DFT results

ωB97M(2)//PBE0-D3(BJ) gives the gas-phase reaction Ir(thd)(C2H4)2 + H2 → IrH(C2H4)2 + Hthd (thd: 2,2,6,6-tetramethyl-3,5-heptanedionato) (remark: not checked against measurements) a reaction enthalpy change, ΔH<sub>rxn</sub> (298 K) of 158.6 kJ/mol. HSE gives an interstitial H2O (molecular or as 2 OH) in a-In-Ga-Zn-O with In:Ga:Zn = 1:1:4 (at a site beside a void where it rests at charge 0 as two hydroxyls, with O bonded to Zn at 2.11 Å, In at 2.26 Å, and O bonded to Zn at 1.97 Å, Zn at 2.08 Å, Zn at 2.18 Å) (remark: a learned potential made the glass; not checked against measurements, and a related check on crystals missed; one site in one model; includes a lasting rearrangement of the glass) an energy of the hydroxyl pair with respect to the undissociated molecule of -0.52 eV. LAK on r2SCAN geometries gives a Zn atom (bonded to 5 O; to 4 O without the defect; 2.32 Å from the defect) at interstitial H (charge +1; as a hydroxyl; nearest metals Zn at 2.3 Å, Ga at 2.5 Å, In at 2.7 Å, Zn at 2.8 Å and Ga at 3.0 Å) in amorphous In-Ga-Zn-O (In:Ga:Zn = 1:2:1) (remark: such values missed their lab check; a learned potential made the glass; includes a lasting rearrangement of the glass; the sign means little, as η is near 1) a C_Q(⁶⁷Zn) of 22.8 MHz. HSE06-D3(BJ) on r2SCAN+rVV10 geometries predicts that a parallel bilayer of CdI2-type CaCl2 on InSe in AbbA AbC stacking (stacking order: bottom → top, anions: uppercase, in-plane lattices: strained to match) (remark: not checked against measurements; sensitive to the layer spacing, which this method didn't relax) has a ΔE<sub>stack</sub> (reference: AbbA BcA) of 99.82 meV per unit cell. HSE06 on r2SCAN geometries gives an O atom (neighbours Ga at 1.83 Å (which has 3 O), Zn at 2.10 Å (4 O), Ga at 2.11 Å (5 O), Zn at 2.11 Å (4 O); 3.21 Å from the defect) at an O vacancy (charge +1; the missing O was bonded to 3 Ga; nearest metals Ga at 1.5 Å, Ga at 2.0 Å, Ga at 2.9 Å, Zn at 3.4 Å and Ga at 3.5 Å) in amorphous Ga-Zn mixed oxide with a molar Ga-to-Zn ratio of 2:1 (remark: a learned potential made the glass; this form is never the stable one in HSE06) an atomic s spin population ρ<sub>s</sub> in the PAW sphere of 0.005 electrons and a p-electron spin moment of the atom within its PAW sphere of 0.096 electrons. PBEsol ΔSCF on r2SCAN+rVV10 geometries gives a Cl atom (bonded to Si of the surface; one of 2 alike) of reacted Cl2 (split into 2 × Cl (on Si)) on clean NiSi(010) (Pnma setting, b the shortest axis) (surface concentration Γ = 0.89 nm⁻²) (remark: not checked against measurements; the thin slab distorts; the surface is metastable, as it has a lower form; other products may be lower) a Cl 2p3/2 XPS BE shift (ref. Cl bonded to Cl in Cl<sub>2</sub> gas, adsorbate-free surface WF added) of -4.55 eV. HSE06 on r2SCAN geometries gives an extra lanthanum atom in organosilicate glass (SiCOH) with one methyl group per three Si (q = +1, cell-to-cell mean) (remark: not checked against measurements; the glass is a bond-switching model; a lower path may be missing) an energy barrier to migrate 10 Å from the most stable site of 3.17 eV. ωB97M-V/C-PCM//B3LYP-D4 with no outer waters gives the aqueous-phase ligand exchange equilibrium [Fe(H<sub>2</sub>O)<sub>6</sub>]³⁺ + C<sub>3</sub>H<sub>4</sub>N<sub>2</sub> ⇄ [Fe(C<sub>3</sub>H<sub>4</sub>N<sub>2</sub>)(H<sub>2</sub>O)<sub>5</sub>]³⁺ + H<sub>2</sub>O (ligand, in any protonation state: pyrazole) (remark: the same calculation in ωB97M-V/SMD missed its lab check) a lg K for complex formation at 25 °C of 5.9.